First-principles data

Crystal  Space group  Method  Remark  Formation energy [eV per atom]
tetragonal TaMoVCrC₂  P4mm, tetragonal  GGA-PBEsol  -  -0.3
monoclinic MoSnS₂Te₂  C2, monoclinic  TM  doubtful: it includes the strain energy of another functional's geometry  -0.1
rhombohedral ordered GaP₀.₄Sb₀.₆  R3m, rhombohedral  r²SCAN  -  -0.3
monoclinic Na₂CN₂ (disodium cyanamide)  C2/m, monoclinic  r²SCAN  -  -0.6